Simulation summary

reaction Ta(N(CH3)2)3(NH)* + H* → Ta(N(CH3)2)2(NH)* + HN(CH3)2* on N-terminated ε-TaN(10-11); rev-vdW-DF2 (remark: the saddle is only one stage's, and another may be higher; a much lower path may exist; DFT didn't follow the whole path); breaking Ta-N bond distance at the TS: 2.28 Å; forming N-H bond distance at the TS: 1.45 Å; magnitude of the TS imaginary frequency with the slab atoms held fixed: 1065 cm-1; Bader charge on the adsorbate in the transition state (net): -0.23 e; zero-point energy correction to the forward activation energy: -0.03 eV
amorphous oxide with a metal composition of In:Ga:Zn = 2:1:1, In atom (bonded to 4 O; to 5 O without the defect; 2.61 Å from the defect) at interstitial H (charge +1; as a hydroxyl; nearest metals Zn at 2.5 Å, In at 2.5 Å, In at 2.6 Å, Ga at 2.7 Å and In at 3.1 Å); r²SCAN (remark: such values missed their lab check, which had only other elements; a learned potential made the glass); indium-115 quadrupolar coupling C_Q: 232 MHz; EFG asymmetry parameter η: 0.72
(101) surface of α-cristobalite SiO2 with a single-silanol density of 4.9 nm⁻², etch step (*O)3Si(CF3) + H2O(g) → (*O)2Si(CF3)(OH) + *OH (H2O breaking the Si-O back bond), cell area 1.63 nm²; RPBE//r2SCAN+rVV10 (remark: not checked against measurements); ΔE_ads prior to reaction (< 0 when bound): -0.23 eV; relative energy of the product (separated reactants = 0): 0.38 eV; energy change on forming the product from the separated reactants at the most favourable site identified: 0.26 eV
the reaction cyclo[CCCHCHCH]* → CHCHCHCC* on Ni-terminated δ-Ni2Si(100) (axes b < a < c); rev-vdW-DF2 (remark: this method missed its lab check); Ea from the adsorbed reactant: 1.30 eV
bare copper(111), reaction HfCp2Me2 → C12H15Hf* + H* (by C-H scission; HfCp2Me2 = bis(cyclopentadienyl)dimethylhafnium), surface cell area 0.88 nm²; RPBE//r2SCAN+rVV10 (remark: r2SCAN+rVV10 missed its lab check on barriers); activation energy from the adsorbed state: 1.79 eV; apparent activation energy relative to the separated reactants: 2.23 eV
isolated neutral Cr–Mo diatomic system, lowest electronic state found, head-on collision, vs. center-of-mass energy; scalar-relativistic CCSD(T) (remark: not checked against measurements); minimum internuclear distance at a collision energy of 100 eV: 0.988 Å; minimum internuclear distance at a collision energy of 300 eV: 0.794 Å; minimum internuclear distance at a collision energy of 3000 eV: 0.4078 Å
substrate-free ZrO2 film with a thickness of 12 cation layers, cut parallel to the (011) plane of the polar Pca21 crystal, polarization along c, 1 OH⁻ adsorbed on the positive surface and 1 H⁺ on the negative surface per 38 Å² cell; r2SCAN+rVV10 (remark: not checked against measurements); Δd_7,8/d_bulk (cation layers counted from the positive-polarization face): -0.5 %; Δd_8,9/d_bulk (cation layers counted from the positive-polarization face): 0.9 %; Δd_9,10/d_bulk (cation layers counted from the positive-polarization face): -1.5 %; Δd_10,11/d_bulk (cation layers counted from the positive-polarization face): 4.5 %; Δd_11,12/d_bulk (cation layers counted from the positive-polarization face): -9.6 %
isolated neutral Li–Mo diatomic system, Φ = V/VC, with VC the bare-nucleus Coulomb repulsion, lowest electronic state found; scalar-relativistic r2SCAN (remark: not checked against measurements); ratio of the interatomic potential to the unscreened nuclear Coulomb repulsion at 0.35 Å: 0.153; ratio of the interatomic potential to the unscreened nuclear Coulomb repulsion at 0.4 Å: 0.124; ratio of the interatomic potential to the unscreened nuclear Coulomb repulsion at 0.45 Å: 0.101; ratio of the interatomic potential to the unscreened nuclear Coulomb repulsion at 0.5 Å: 0.0832; ratio of the interatomic potential to the unscreened nuclear Coulomb repulsion at 0.6 Å: 0.0575; ratio of the interatomic potential to the unscreened nuclear Coulomb repulsion at 0.7 Å: 0.0410
isolated slab of 6 cation layers cleaved from bulk brookite TiO2 parallel to (001), indexed with a = 9.2 Å, b = 5.4 Å, c = 5.1 Å, coverage of 3 H2O per 50 Å² on each surface; PBEsol on r2SCAN+rVV10 geometries (remark: not checked against measurements; sensitive to the arrangement of H); absolute value of the vacuum-level discontinuity across the film: 0.00 eV
splitting of an adsorbed N2 molecule into 2 N adatoms on N-precovered Rh(111), initial N coverage 6.0 nm⁻², supercell area of 1.01 nm²; optB88-vdW//rev-vdW-DF2 (remark: not checked against measurements; the layer rearranges into a lower form than its reference; the layer has a lower arrangement that the search missed); ΔE_rxn (species adsorbed separately): 1.33 eV
SiBr3I adsorbed on Si-terminated TiSi(210) (axes b < c < a); rev-vdW-DF2 (remark: this method missed its lab check on binding energies; some starts fell apart, so it may be short-lived); ΔG_ads (harmonic approximation, 200 °C, 10 Pa): 0.37 eV; ΔG_ads (harmonic approximation, 300 °C, 10 Pa): 0.63 eV; ΔG_ads (harmonic approximation, 400 °C, 10 Pa): 0.89 eV
[TiOCl3(H2O)2]⁻ in aqueous solution, distorted octahedron, spin multiplicity 1; B3LYP-D4/C-PCM with no outer waters; shortest titanium–chlorine bond length: 2.355 Å; longest Ti–Cl bond length: 2.405 Å; Ti–oxo bond length: 1.637 Å; min. Ti–water bond length: 2.228 Å; longest Ti–O(H2O) bond: 2.569 Å
the reaction AlH(CH3)Cl* → AlHCl* + CH3* on Al/Co-terminated CoAl(110); harmonic transition-state theory on r2SCAN+rVV10//rev-vdW-DF2 (remark: the same calculation in rev-vdW-DF2 missed its lab check on barriers; no saddle, as the path falls straight to the products; the slab's lower magnetic state isn't used); log10 k_fwd (s⁻¹) at 200 °C: 11.4; log10 k_fwd (s⁻¹) at 300 °C: 11.5; log10 k_fwd (s⁻¹) at 400 °C: 11.6; log₁₀(k_−1/s⁻¹), reverse step, per site with θ = 1 for each reacting adsorbate, T = 300 °C: 7.6; log10 of the reaction probability per gas-surface collision at 300 °C: 0.0
(110) face of bare molybdenum, ordered monolayer of the amine C4H11N (R-NH2 → RNH2*, R = butyl); rev-vdW-DF2 (remark: this kind of calculation missed its lab check); SAM packing density with the lowest energy per adsorbate (3.58 vs 4.09 vs 4.77): 3.58 molecules/nm²
isolated neutral Cr–Ir diatomic system, lowest electronic state found, head-on collision, vs. center-of-mass energy; scalar-relativistic r2SCAN (remark: not checked against measurements; lacks spin-orbit coupling, which matters here); minimum internuclear distance at a collision energy of 1 eV: 1.638 Å; minimum internuclear distance at a collision energy of 3 eV: 1.571 Å; minimum internuclear distance at a collision energy of 10 eV: 1.441 Å; minimum internuclear distance at a collision energy of 30 eV: 1.275 Å; minimum internuclear distance at a collision energy of 100 eV: 1.058 Å
amorphous In-Ga-Zn oxide (In:Ga:Zn = 1:3:6), Zn atom (bonded to 4 O; 3.62 Å from the defect) at an O vacancy (charge 0; the missing O was bonded to 1 In and 2 Zn; nearest metals Zn at 1.6 Å, Zn at 1.7 Å, In at 1.9 Å, Zn at 3.0 Å and Zn at 3.0 Å); r²SCAN (remark: such values missed their lab check; a learned potential made the glass); ⁶⁷Zn NQCC (C_Q): 24.7 MHz; EFG asymmetry parameter η: 0.57
MgO (Fm-3m), substitutional N impurity at the O site, charge +2, spin 1/2, about C2v symmetry, nucleus: N with 1 O at 1.46 Å and 4 Mg at 1.98 to 2.33 Å, part of the defect and with the most spin; PBEsol on HSE06 geometries (remark: this charge is never the stable one); a_iso(¹⁴N): 15.3 MHz; b(¹⁴N) in A∥ = a + 2b: 33.0 MHz; ¹⁴N nuclear quadrupole coupling constant: -8.13 MHz; spin density integrated over the atom's Voronoi cell: 0.638 electrons
gas-phase ion-pair formation e⁻ + GeMe3(iPr) → GeMe3⁻ + iPr⁺ + e⁻; r2SCAN-D4//ωB97X-D3(BJ) (remark: not checked against measurements); thermochemical threshold Eth(0 K): 9.11 eV
H interstitial in amorphous InGaZnO4 (cooling rate 3 K/ps), structure 2, 168 atoms per cell; HISS + transition-state theory with r2SCAN prefactors (remark: a learned potential made the glass; the activation energy is too high, to judge by measurements; the highest saddle's energy is only estimated); activation energy Ea for diffusion of the defect with charge +1 between 100 and 400 °C: 1.44 eV; log10 of the frequency factor D0 for diffusion in cm²/s, charge +1, 100–400 °C: -0.9
gaseous InO2, name: indium dioxide; r2SCAN-D4//ωB97X-D3(BJ) (remark: not checked against measurements); vertical IE: 9.86 eV; vertical electron affinity EA_v: 3.21 eV; adiabatic electron affinity: 3.34 eV; anion vertical detachment energy: 3.27 eV
HfF4(100), reaction Hf* + 4 F* + 4 Sn(acac)2(g) → Hf vacancy + Hf(acac)4(g) + 4 SnF(acac)(g) at a top Hf atom (originally bonded to 6 F), 1.52 nm² cell; RPBE//r2SCAN+rVV10 (remark: r2SCAN+rVV10 missed its lab check on which materials etch); energy of the overall reaction per atom removed: 0.43 eV
elementary step AlHI2* + * → AlI2* + H* on Al3Ta(110) with Al termination; harmonic transition-state theory on optB88-vdW//rev-vdW-DF2 (remark: the same calculation in rev-vdW-DF2 missed its lab check on barriers); log10 k_fwd (s⁻¹) at 200 °C: 6.4; log10 k_fwd (s⁻¹) at 300 °C: 7.7; log10 k_fwd (s⁻¹) at 400 °C: 8.6; log10 of the reaction probability per gas-surface collision at 300 °C: 0.0
TiN(001)/a-HfO2/TiN(001) (+5.2 O/nm²), O atom (bonded to 1 Si at 1.66 Å and 2 Hf at 2.09 to 2.17 Å; bonded to the added Si; 3.9 Å into the amorphous HfO2 from the electrode's outer plane) at Si on Hf's site (3.1 Å into the amorphous HfO2 from the electrode's outer plane) in a stack; LAK ΔSCF on r2SCAN geometries (remark: atoms' shifts narrowly missed their lab check; one small model of the interface; the stack has a lower, rebuilt form; the shift's zero is unsure by a few tenths of an eV); O 1s XPS chemical shift from the mean binding energy 3–5.5 Å from the metal electrode in defect-free amorphous HfO2: 0.37 eV
Ru(0001), with a quarter layer of O in hcp hollows (2×2), C atom (in C3H9Si; bonded to 3 H and Si; one of 3 alike) of reacted SiHMe3 (split into C3H9Si (on O) and H (on Ru)), coverage 0.99 per nm²; RPBE ΔSCF on r2SCAN+rVV10 geometries (remark: its lab check passed, but had no case like this; other products may be lower; the hole is probably overscreened in this small cell); EB(C 1s) (EF = 0, calibrated to one experimental line): 284.23 eV
gaseous Pd(CO)2, name: dicarbonylpalladium; CCSD(T)//ωB97X-D3(BJ) (remark: not checked against measurements); vertical IE: 8.61 eV; adiabatic ionization potential: 8.47 eV; vertical electron affinity EA_v: 0.24 eV; adiabatic electron affinity: 0.45 eV; anion vertical detachment energy: 0.52 eV
W (Im-3m), substrate-free layer, 1.19 nm thick, parallel to the (111) plane, 13 ML, T = 300 K, I ∥ [10-1]; RPBE on rescaled r2SCAN geometries (remark: not checked against measurements); ballistic-limit G/W (chemical potential shift Δμ = -0.2 eV): 8.35 G₀/nm; ballistic-limit G/W (chemical potential shift Δμ = -0.1 eV): 7.07 G₀/nm; ballistic-limit G/W (chemical potential shift Δμ = +0.1 eV): 6.83 G₀/nm; ballistic-limit G/W (chemical potential shift Δμ = +0.2 eV): 5.86 G₀/nm
polar orthorhombic (Pca21) ZrO2 with Er on 6.25% of the cation sites and compensating vacancies on 1.56% of the O sites, (001) film at -2% biaxial strain, one quasi-random Zr30Er2O63 cell, single domain, axis 1 the long one and 3 along the polarization as counted from fluorite; PBEsol (remark: not checked against measurements; functionals disagree widely); piezoelectric tensor component e33: -0.79 C m⁻²
O3≡Si• dangling bond near the SiO2/Si(110) interface, 4.3 angstroms inside the SiO2 (amorphous) from interface 2; HSE06 (remark: one site in one model); net spin moment of the cell at charge 0: 1 μ_B; minimum bond length at the Si atom (Si–O bond), charge state 0: 1.603 Å; net atomic charge on the Si atom from IAO population analysis, charge state 0: 1.41 e; Hirshfeld spin on the main spin-bearing atom, Si, q = 0: 0.69 μ_B
gaseous Ni(PF3)3⁺, doublet, cation of: tris(trifluorophosphine)nickel; ωB97X-D3(BJ); minimum Ni–P distance between central atom and ligand: 2.241 Å; longest center-to-ligand Ni–P distance: 2.259 Å; minimum bond angle θ(P–Ni–P): 101 °; ∠(P–Ni–P)_max: 159 °
perovskite SrTiO3 with 1 Zr for Ti in 8 formula units, stress-free, space group R3, pseudocubic axes a ≤ b ≤ c; LDA (remark: not checked against measurements; omits the quantum motion that keeps real SrTiO3 non-polar; includes local shifts around the defects); mean polar off-centring of titanium along the a axis: 0.056 Å; polar displacement parallel to b averaged over titanium sites: 0.056 Å; average polar displacement of Ti along c: 0.056 Å
α-Al2O3, substitutional Si impurity at the Al site, charge 0, spin 1/2, about C3 symmetry, nucleus: O with 3 Al at 1.80 to 1.92 Å, 2.32 Å from the atom with the most spin, mean of 3 alike; r2SCAN on HSE06 geometries (remark: this charge is never the stable one); ¹⁷O NQCC: 2.25 MHz; spin density integrated over the atom's Voronoi cell: 0.087 electrons
Zn2SnO4 (P4122), K interstitial defect; HSE06; distance between K and its nearest neighbor O in the +1 charge state: 2.23 Å